crystal	space group	method	⟨d⟩ from the Mn site to its 8 NNs [angstrom]
Fe-Co-Mn compound Fe₄CoMn	Pm, monoclinic	GGA-PBEsol	2.412